Computed values

When an O<sub>Te</sub> center in Bi3 Sb1 Te6 [R-3m] (chemically ordered alloy, 6c position with a first shell of 3 Bi at a mean radius of 3.07 Å) is calculated with HSE06 (remark: a lower state may be missing; this method missed its lab check), the sole stable charge state is 0.00 e. When the gas-phase ligand exchange Cu(P(CH3)3)Cp + Al(CH3)3 → Cu(P(CH3)3)(CH3) + Al(CH3)2Cp is calculated with PW6B95-D3(BJ)//ωB97X-D3(BJ) (remark: not checked against measurements), the enthalpy change of the reaction at 298 K is 57.8 kJ/mol. We ran r²SCAN+rVV10 on an O vacancy near the SiO<sub>2</sub>/strained-Si<sub>0.5</sub>Ge<sub>0.5</sub>(001) interface, strain set by Si (5.7 Å into the amorphous SiO2 from interface 1, total charge 0, reaction: Si-Si + H2 → Si-H + H-Si) (remark: one path at one site in one model; the reactants have a lower arrangement; not checked against measurements) and found that its activation energy of the forward reaction is 1.68 eV and its ΔE = E<sub>final</sub> − E<sub>initial</sub> is -1.68 eV. When an In atom (with a share of the trapped electrons; neighbours O at 2.20, 2.23, 2.25 and 2.27 Å; nearest metal Ga at 2.69 Å; 4.38 Å from the defect) at interstitial H (charge -1; as a hydroxyl; nearest metals Ga at 2.4 Å, Ga at 2.7 Å, Ga at 2.7 Å, Zn at 2.7 Å and Zn at 2.7 Å) in amorphous oxide with a metal composition of In:Ga:Zn = 1:3:2 is calculated with HSE06 on r²SCAN geometries (remark: such values missed their lab check, which had only other elements; a learned potential made the glass; metals trap two of the electrons, and in HSE06 such forms are almost never as stable as charge +1; includes a lasting rearrangement of the glass), the ¹¹⁵In quadrupole coupling C_Q (eQV_zz/h) is -225 MHz and the η<sub>Q</sub> is 0.74. When an O atom (bonded to 3 In; 3.08 Å from the defect) at an O vacancy (charge 0; the missing O was bonded to 4 In; nearest metals In at 1.7 Å, In at 2.1 Å, In at 2.1 Å, In at 2.3 Å and Ga at 3.3 Å) in amorphous oxide with a metal composition of In:Ga:Zn = 3:2:1 is calculated with HSE06 on r²SCAN geometries (remark: such values missed their lab check; a learned potential made the glass), the NQCC C_Q for ¹⁷O is 6.17 MHz. When Bi_6/ZrN(100) (clean surface) (adsorbed without reacting with the surface) is calculated with RPBE (remark: the same calculation in r2SCAN+rVV10 missed its lab check; the program warned about an electronic state; the flat form isn't level), the flat-lying to heaped or upright conversion energy is -0.28 eV. We ran r²SCAN+rVV10 on the etch step (*O)3SiCl + HCl(g) → (*O)2SiCl2 + *OH (HCl breaking the Si-O back bond) on (101)-oriented SiO<sub>2</sub> in the alpha-cristobalite phase with 4.9 surface Cl atoms per nm² (simulation box with 1.63 nm² in-plane area) (remark: not checked against measurements) and found that its ΔE<sub>ads</sub> prior to reaction (< 0 when bound) is -0.19 eV, its product energy relative to the separated reactants is 0.79 eV and its reaction energy ΔE at the best site identified (product minus isolated reactants) is 0.19 eV. When a Ce<sub>In</sub> center in indium aluminum phosphide InAl<sub>3</sub>P<sub>4</sub> [P-43m] (alloy with an ordered atomic arrangement) is calculated with r2SCAN, the net atomic charge of Ce from Bader analysis, defect charge state +1 is 1.73 e and the net atomic charge of Ce from Bader analysis, defect charge state 0 is 1.65 e. We ran r²SCAN-D4/SMD//B3LYP-D4 on the aqueous cleavage of the Si-O bond of Si(OH)3-OB(OH)3⁻ (a cluster model of borosilicate glass) by HO2⁻ (keeping its O-O bond) (3 further explicit waters, etchant at 1 mol/L, associative path) (remark: this method missed its lab check; the change with temperature is unreliable; continuum solvation is poor at so high a charge) and found that its lg(k/s⁻¹) per bond from Eyring theory at 80 °C and c(etchant) = 1 mol/L is 3.4. When the (Hf<sub>In</sub> + V<sub>Ga</sub>) complex in IGZO [P2/m] (cation-ordered structure, In site coordinated by 6 O, average distance 2.19 Å, total magnetic moment 1 μB for q = +1 and 2 μB for q = 0, metastable configuration for q = +1) is calculated with HSE06 (remark: may be a broken-symmetry spin state; one charge is never the lowest (negative U)), the ΔQ in the one-dimensional configuration coordinate diagram (+1/0) is 3.01 amu^½ Å and the largest shift in atomic position between the relaxed +1 and 0 charge states is 0.15 Å. When GeCl<sub>2</sub>F<sub>2</sub> + HF → GeClF<sub>3</sub> + HCl (gas-phase protonolysis) is calculated with PW6B95-D3(BJ)//ωB97X-D3(BJ) (remark: the same calculation in ωB97M-V missed its lab check on activation energies), the H(TS) − H(separated reactants) at 298 K on the singlet (S = 0) surface is 93.3 kJ/mol. When Pmn21-HfO<sub>2</sub> (polar orthorhombic) as a freestanding (010) slab 6 cation layers thick (planes indexed using lattice constants 3.4, 5.1, 3.8 Å, after adsorption of 2 H<sub>2</sub>O on each face of the 26 Å² cell) is calculated with HSE06 on r²SCAN+rVV10 geometries (remark: not checked against measurements; sensitive to the arrangement of H; the k-mesh can miss a band edge), the ionisation energy (mean of both faces) is 7.24 eV, the E<sub>vac</sub> − E<sub>CBM</sub> averaged over both faces is 1.23 eV and the theoretical band gap E<sub>g</sub> (counting any surface states) is 6.00 eV. When the (Si<sub>Hf</sub> + H<sub>i</sub>) complex in hafnon (hafnium silicate) (charge +2, spin 1/2, about C1 symmetry, nucleus: Si with 4 O at 1.58 to 1.67 Å, 1.67 Å from the atom with the most spin) is calculated with r²SCAN on HSE06 geometries, the spin density integrated over the atom's Voronoi cell is -0.014 electrons. When the (C<sub>O</sub> + W<sub>Hf</sub>) complex in HZO [Pc] (polar orthorhombic phase, alternating Hf/Zr (001) layers, charge state -2, O site coordinated by 2 Hf (2.13–2.25 Å) and 2 Zr (2.13–2.26 Å)) is calculated with r2SCAN, the mean Bader charge on 2 O atoms at 2.2 Å from the defect centre is -1.29 e, the q<sub>Bader</sub>(Hf) for one atom 2.6 Å from the defect center is 2.55 e, the q<sub>Bader</sub>(Zr) for one atom 2.6 Å from the defect center is 2.58 e, the q<sub>Bader</sub>(O) for one atom 2.6 Å from the defect center is -1.32 e, the q<sub>Bader</sub>(O) for one atom 2.7 Å from the defect center is -1.30 e and the q<sub>Bader</sub>(O) for one atom 2.8 Å from the defect center is -1.27 e. When a lone Ni adatom at a step of V(110) whose edge runs along a close-packed row is calculated with RPBE (remark: the same calculation in r2SCAN+rVV10 missed its lab check on metal adatoms; the adatom is metastable, as it's lower once it enters or rearranges the surface; the program warned about an electronic state), the E<sub>ads</sub>(step foot) relative to the gas-phase atom (negative = exothermic) is -4.711 eV. When an O atom (neighbours Ga at 1.88 Å (which has 4 O), In at 2.22 Å (5 O), In at 2.26 Å (5 O); 3.93 Å from the defect) at an O vacancy holding one H (charge +1; as H on metal; the missing O was bonded to 4 In; nearest metals In at 2.0 Å, In at 2.3 Å, In at 2.4 Å, In at 2.5 Å and In at 3.3 Å) in amorphous In-Ga mixed oxide with a molar In-to-Ga ratio of 2:1 is calculated with r²SCAN ΔSCF (remark: not checked against measurements; a learned potential made the glass; includes a lasting rearrangement of the glass; without the cell's charged background, about 0.2 eV higher per unit of positive charge), the O 1s core-level shift (CLS) from the mean O binding energy in the pristine film is -0.30 eV.